DFT results

Sn2Ge2H, sheet; GGA-PBEsol; average DOS within approximately ±0.2 eV of the Fermi level 0.026 states/eV per atom